DFT results

compound; symmetry; theory; remark; result
BaMgTeSe; No. 6; r2SCAN+D4; -; static dielectric constant 15.0
RuNi3Si8; No. 221; MACE-MPA-0 (machine-learned potential); -; lowest optical phonon at the zone centre (negative if imaginary) 109.3 cm⁻¹
BaSiTe3; P-1; r2SCANh; -; calculated band gap 1.89 eV
KZnHgGaSe4; No. 82; r2SCAN; doubtful; hole mass (harmonic mean over directions) 0.467 m_e